| formula | space group | functional | bulk modulus B [GPa] |
|---|---|---|---|
| Mg2SnTe4 | I-42m | r2SCAN meta-GGA | 22 |
| WMnFeGa | F-43m, no. 216 | MACE-MPA-0 (machine-learned potential) | 213 |
| Mg3Be4S3Te4 | R3m, no. 160 | PET-OMat-S (machine-learned potential) | 51 |
| MnCu4In3 | P3m1, no. 156 | PET-OMat-S (machine-learned potential) | 70 |
| Rb2K2SnBi2 | R-3m, no. 166 | MACE-MPA-0 (machine-learned potential) | 11 |
| FeNi7 | P-6m2, no. 187 | MACE-MPA-0 (machine-learned potential) | 204 |
| MgCdZnTe3 | P63mc, no. 186 | MACE-MPA-0 (machine-learned potential) | 38 |
| TaSn3SSe7 | P3m1, no. 156 | rVV10 | 36 |
| CoRu6Cu5 | Immm, no. 71 | PET-OMat-S (machine-learned potential) | 202 |
| Ca3Ag2In | P4/mmm, no. 123 | GGA-PBEsol | 41 |
| KInAs | C2/m, no. 12 | r2SCAN meta-GGA | 27 |
| Be4RuGe | F-43m, no. 216 | MACE-MPA-0 (machine-learned potential) | 301 |
| Y2PdAg | Fm-3m, no. 225 | WC | 90 |
| Ti5W2 | I4/mmm, no. 139 | PET-OMat-S (machine-learned potential) | 121 |
| Cd6Ni | R-3 | GGA-PBEsol | 80 |
| Li2SiTeO6 | R3, no. 146 | PBE0+SOC | 94 |